At the HSE12 level, HfZrNi<sub>2</sub>Si<sub>2</sub>Ge<sub>2</sub> in Pmm2 (1:1 superlattice) shows an atomic volume of 15 A^3/atom.